Calculated properties

According to SevenNet-0 (machine-learned potential), CsHgBrI₂ (P2₁/m) (remark: doubtful: it relaxed to a cell whose proportions differ from the given one's by over 8%) has a formation energy of -1.0 eV/atom.

At the DFT-HSE06 level, a neutral C vacancy (site 3 of 3) in GeSi2C3 (Cm) (54-atom cell) shows a largest shift of a host atom of 0.759 Å.

At the DFT-HSE06 level, a copper substitutional on gold in intermetallic Au₃Ag₃Al₂ (P6̄2m) (1 in every 9 substituted) shows a substitution energy of 0.4 eV.

According to DFT-r2SCAN, a niobium substitutional on tantalum (site 1 of 3) in Ta₃Si₅C₈ (P3m1) (Nb doping level: 11.1%) has a density of states within about 0.4 eV of the Fermi level of 0.285 states/eV per atom.

According to DFT-PBEsol, In substituting for Ge in BaPdSiGe2 (I4mm) (1 in 10) has a substitution energy of 0.4 eV.

According to DFT-HSE06, intermetallic Ni₅Co₂Cu₄ (Cm) (remark: doubtful: it includes the strain energy of another functional's geometry) has a formation energy of 0.0 eV/atom.

According to DFT-HSE06, the (11-20) surface of Rb4BeP2 (R-3m) (14.4 Å film) has an electron affinity of 1.8 eV.

At the DFT-PBEsol level, a neutral titanium vacancy (next to 1 Ti, 12 Zn and 3 Zr) in intermetallic ZrTi₃Zn₈ (P3m1) (36-atom simulation cell) shows a density of states within about 0.4 eV of the Fermi level of 0.734 states/eV per atom, a spin polarisation near the Fermi level of -11.21 %, a net spin moment of the cell of 10.31 μB and a largest spin moment on one atom of 1.016 μB.